At the r2SCAN+rVV10 level, a Cl atom (bonded to 2 Zr of the surface; one of 2 alike) of the adsorbed product of the step HfCl3* → HfCl2* + Cl* (earlier: HfCl4 dissociates at its bond to Cl) on bare m-ZrO2(-111) surface (coverage = 0.75/nm2) (remark: the product may have lower forms) shows a shortest Cl(adsorbate)–Zr(surface) bond length of 2.52 Å, a longest Cl–Zr bond length to the surface of 3.14 Å and a vertical position with respect to the top non-H surface atom prior to adsorption of 0.8 Å.